Task: estimate the DFT-HSE06 result for Zn2AlO2N (Cmc21, #36).
Answer: HSE06 electron effective mass along the lightest direction 0.28 m_e, largest principal electron effective mass (HSE06) 0.33 m_e, assured HSE06 electron DOS effective mass 0.30 m_e and min[E_CB2(k) − E_CB1(k)] for k near the CBM (HSE06, up to 5 eV) 3.25 eV

Q: What does DFT-r2SCAN give for the (110) MoPd2 surface (Immm, #71)?
A: The work function is 4.89 eV.